LDA gives a neutral Pb vacancy defect (v(Pb)) in tetragonal TiPbO₃ (under +0.5% of biaxial strain in the (001) plane, 30-atom cell, from the pure elements) (remark: doubtful: it includes the strain energy of another functional's geometry) an E_form of 5.07 eV.
LDA gives a body-centered cubic Au(110) slab (4.6 Å film) a N(E) within ~0.2 eV of E_F of 0.334 states/eV per atom.